At the DFT-LDA level, Ba2BiTaO6 [I4/m] ([001] axis strained by +2.4%, remaining dimensions unchanged) shows a lowest optical phonon at the zone centre (negative if imaginary) of 29.95 cm⁻¹.

According to SevenNet-0+D3(BJ) (machine-learned potential), Mg3Sb2 [P-3m1] (-3% biaxial strain in the (10-10) plane) has a lowest optical phonon at the zone centre (negative if imaginary) of 77.84 cm⁻¹.